{"compound": "Rh-Co-Ni compound Rh4Co5Ni", "space_group": "P-6m2", "system": "+3% [11-20] uniaxial strain", "method": "DFT (PBEsol)", "average lateral strain [%]": -0.852}